Simulation summary

Ag2Tl2F7 [Cmmm, #65] by r²SCAN → unscreened Drude ħω_p 2.58 eV, smallest eigenvalue of the unscreened plasma frequency tensor 1.41 eV, position of the lowest plasmon resonance 1.82 eV, interband absorption onset energy 4.67 eV, width Δ(ħω) of the transparency band above the plasmon 2.85 eV, percentage of solar radiation absorbed by an opaque slab 72 %
InZnPd6Ba2 [R-3, #148] by r²SCAN → unscreened Drude ħω_p 2.85 eV, smallest eigenvalue of the unscreened plasma frequency tensor 2.10 eV, localised surface plasmon Q factor (−ε_1/ε_2) for 633 nm light 0.13, percentage of solar radiation absorbed by an opaque slab 45 %, fraction of daylight transmitted by a 10-nm-thick film 34 %, width of the photon-energy range with hyperbolic dispersion 0.00 eV
NpC [R-3m] by r²SCAN → unscreened Drude ħω_p 3.50 eV, position of the lowest plasmon resonance 16.57 eV, percentage of solar radiation absorbed by an opaque slab 53 %, fraction of daylight transmitted by a 10-nm-thick film 32 %, width of the photon-energy range with hyperbolic dispersion 0.00 eV, average interband dielectric loss factor ε″ over the 800–2500 nm band 20
AlIn3Ag4Sr2 [P-4m2, #115] by r²SCAN → unscreened Drude ħω_p 5.61 eV, smallest eigenvalue of the unscreened plasma frequency tensor 4.65 eV, position of the lowest plasmon resonance 9.65 eV, localised surface plasmon Q factor (−ε_1/ε_2) for 633 nm light 1.5, percentage of solar radiation absorbed by an opaque slab 27 %, fraction of daylight transmitted by a 10-nm-thick film 41 %
Na3CmF8 [I4/mmm, #139] by r²SCAN → unscreened Drude ħω_p 1.06 eV, smallest eigenvalue of the unscreened plasma frequency tensor 0.16 eV, position of the lowest plasmon resonance 0.67 eV, width Δ(ħω) of the transparency band above the plasmon 0.05 eV, percentage of solar radiation absorbed by an opaque slab 90 %, fraction of daylight transmitted by a 10-nm-thick film 88 %
La3CS2 [C2/c] by r²SCAN → unscreened Drude ħω_p 3.39 eV, smallest eigenvalue of the unscreened plasma frequency tensor 3.25 eV, position of the lowest plasmon resonance 11.99 eV, percentage of solar radiation absorbed by an opaque slab 67 %, fraction of daylight transmitted by a 10-nm-thick film 60 %, width of the photon-energy range with hyperbolic dispersion 0.00 eV
WScC2 [P6_3/mmc, #194] by r²SCAN → unscreened Drude ħω_p 4.26 eV, smallest eigenvalue of the unscreened plasma frequency tensor 3.45 eV, position of the lowest plasmon resonance 17.12 eV, percentage of solar radiation absorbed by an opaque slab 55 %, fraction of daylight transmitted by a 10-nm-thick film 41 %, width of the photon-energy range with hyperbolic dispersion 0.00 eV
ZnNiLa3 [C2/m, #12] by r²SCAN → unscreened Drude ħω_p 2.16 eV, smallest eigenvalue of the unscreened plasma frequency tensor 1.89 eV, position of the lowest plasmon resonance 11.23 eV, localised surface plasmon Q factor (−ε_1/ε_2) for 633 nm light 0.25, percentage of solar radiation absorbed by an opaque slab 35 %, fraction of daylight transmitted by a 10-nm-thick film 18 %
ScLaCa2S4 [P2/m, #10] by r²SCAN → unscreened Drude ħω_p 3.89 eV, smallest eigenvalue of the unscreened plasma frequency tensor 3.22 eV, position of the lowest plasmon resonance 1.95 eV, width Δ(ħω) of the transparency band above the plasmon 0.00 eV, percentage of solar radiation absorbed by an opaque slab 59 %, fraction of daylight transmitted by a 10-nm-thick film 83 %
Rh3Fe5 [Cmmm, #65] by r²SCAN → unscreened Drude ħω_p 4.83 eV, position of the lowest plasmon resonance 8.65 eV, percentage of solar radiation absorbed by an opaque slab 40 %, fraction of daylight transmitted by a 10-nm-thick film 18 %, width of the photon-energy range with hyperbolic dispersion 0.00 eV, average interband dielectric loss factor ε″ over the 800–2500 nm band 40
Ga4Ni6La [P-6m2, #187] by r²SCAN → unscreened Drude ħω_p 3.43 eV, smallest eigenvalue of the unscreened plasma frequency tensor 3.25 eV, position of the lowest plasmon resonance 14.45 eV, localised surface plasmon Q factor (−ε_1/ε_2) for 633 nm light 0.32, percentage of solar radiation absorbed by an opaque slab 41 %, fraction of daylight transmitted by a 10-nm-thick film 29 %
Sn2Ga3NiSc3 [P-62m, #189] by r²SCAN → unscreened Drude ħω_p 3.58 eV, smallest eigenvalue of the unscreened plasma frequency tensor 3.01 eV, position of the lowest plasmon resonance 14.54 eV, percentage of solar radiation absorbed by an opaque slab 46 %, fraction of daylight transmitted by a 10-nm-thick film 23 %, width of the photon-energy range with hyperbolic dispersion 0.00 eV
Ta (elemental tantalum) [Pm-3n, #223] by r²SCAN → unscreened Drude ħω_p 2.55 eV, position of the lowest plasmon resonance 21.75 eV, localised surface plasmon Q factor (−ε_1/ε_2) for 633 nm light 0.21, percentage of solar radiation absorbed by an opaque slab 37 %, fraction of daylight transmitted by a 10-nm-thick film 20 %, average interband dielectric loss factor ε″ over the 800–2500 nm band 62; vs experiment: Ta (Im-3m): plasma energy = 6.2 eV
Al9Mg5 [R-3m, #166] by r²SCAN → unscreened Drude ħω_p 6.03 eV, smallest eigenvalue of the unscreened plasma frequency tensor 5.77 eV, position of the lowest plasmon resonance 13.86 eV, localised surface plasmon Q factor (−ε_1/ε_2) for 633 nm light 1.4, percentage of solar radiation absorbed by an opaque slab 15 %, fraction of daylight transmitted by a 10-nm-thick film 12 %
Pd5Ge2 [C2/c] by r²SCAN → unscreened Drude ħω_p 3.33 eV, smallest eigenvalue of the unscreened plasma frequency tensor 2.76 eV, localised surface plasmon Q factor (−ε_1/ε_2) for 633 nm light 0.17, percentage of solar radiation absorbed by an opaque slab 41 %, fraction of daylight transmitted by a 10-nm-thick film 27 %, width of the photon-energy range with hyperbolic dispersion 0.00 eV
BiAu2Ag2 [C2/m, #12] by r²SCAN → unscreened Drude ħω_p 5.51 eV, smallest eigenvalue of the unscreened plasma frequency tensor 4.85 eV, localised surface plasmon Q factor (−ε_1/ε_2) for 633 nm light 0.59, percentage of solar radiation absorbed by an opaque slab 30 %, fraction of daylight transmitted by a 10-nm-thick film 21 %, width of the photon-energy range with hyperbolic dispersion 0.00 eV